crystal	symmetry	method	computed least direct gap [eV]	computed band gap with spin-orbit coupling [eV]
ZnPuO4	Pnc2, No. 30	r2SCAN+U	1.07	1.01